Calculated properties

| crystal | space group | system | method | result |
|---|---|---|---|---|
| scandium nitride (ScN) | P63/mmc, hexagonal | initial symmetry P63/mmc | MACE-MPA-0 (machine-learned potential) | arithmetic mean of the Voigt and Reuss shear moduli 85.20 GPa; VRH-averaged elastic modulus E 220.9 GPa; E − E_rocksalt 278.9 meV per atom; ν_VRH 0.296; polycrystalline longitudinal sound velocity 8.288 km/s; isotropic aggregate VS 4.457 km/s |
| La2Be3Sb4 | P-6m2, hexagonal | - | PET-MAD-S 1.6 (machine-learned potential) | arithmetic mean of the Voigt and Reuss shear moduli 20.85 GPa; VRH-averaged elastic modulus E 54.65 GPa; C11 88.54 GPa; C12 46.02 GPa; C13 21.44 GPa; C33 82.60 GPa |
| LuYAl2O6 | Pm, monoclinic | - | MACE-MPA-0 (machine-learned potential) | arithmetic mean of the Voigt and Reuss shear moduli 77.61 GPa; VRH-averaged elastic modulus E 202.2 GPa; ν_VRH 0.303; polycrystalline longitudinal sound velocity 6.840 km/s; isotropic aggregate VS 3.639 km/s; ΘD (elastic) 532.9 K |
| BaSrIrO4 | I4mm | - | MACE-MPA-0 (machine-learned potential) | arithmetic mean of the Voigt and Reuss shear moduli 46.95 GPa; VRH-averaged elastic modulus E 123.8 GPa; C11 171.0 GPa; C12 83.42 GPa; C13 75.24 GPa; C33 212.2 GPa |